First-principles data

When intermetallic Hf2Ti2Al3 (P6/mmm, hexagonal) is calculated with PET-OMat-S (machine-learned potential), the compression modulus is 104 GPa. We ran PET-MAD-S 1.6 (machine-learned potential) on intermetallic La2AgAu (Amm2, orthorhombic) and found that its compression modulus is 56 GPa. We ran GGA-PBEsol on barium strontium lanthanum oxide (BaSr2LaO4) (Cm, monoclinic) and found that its compression modulus is 97 GPa. When cesium lithium sulfide (CsLiS) (P4/nmm, tetragonal) is calculated with PET-OMAD-S (machine-learned potential), the compression modulus is 22 GPa. We ran GGA-PBEsol on Ti2PtCuAl4 (Amm2) and found that its compression modulus is 134 GPa. We ran GGA-PBEsol on CuAl4Si (R-3m) and found that its compression modulus is 90 GPa. We ran MACE-MPA-0 (machine-learned potential) on Pd3PtSn4 (Pm) and found that its compression modulus is 81 GPa. When MoNi2Al (P4/mmm) is calculated with HSE, the compression modulus is 217 GPa. When strontium lanthanum palladium arsenide (SrLaPd4As4) (Cmmm, orthorhombic) is calculated with PET-OMAD-S (machine-learned potential), the compression modulus is 97 GPa. We ran PET-OMat-S (machine-learned potential) on intermetallic Ti3CuAl2 (P3m1, trigonal) and found that its compression modulus is 99 GPa. When In2MgO6Si (R-3, rhombohedral) is calculated with PBE0, the compression modulus is 162 GPa. When ZrNbAl6 (Cmmm) is calculated with MACE-MPA-0 (machine-learned potential), the compression modulus is 132 GPa. When barium zirconium platinum oxide (Ba2ZrPtO6) (Fm-3m, cubic) is calculated with GGA-PBEsol, the compression modulus is 177 GPa. When intermetallic BaMgAu2 (R-3m, rhombohedral) is calculated with MACE-MPA-0 (machine-learned potential), the compression modulus is 38 GPa. When Ca4Mn4Sn3Ge (I4mm) is calculated with r²SCAN (remark: not the ground state; doubtful), the compression modulus is 49 GPa. We ran PET-OMAD-S (machine-learned potential) on intermetallic MgTaRuIr (F-43m, cubic) and found that its compression modulus is 219 GPa.